Calculated properties

* Cr2Nb2C3 in No. 12: DFT-PBEsol density of states within about 0.2 eV of the Fermi level 0.519 states/eV per atom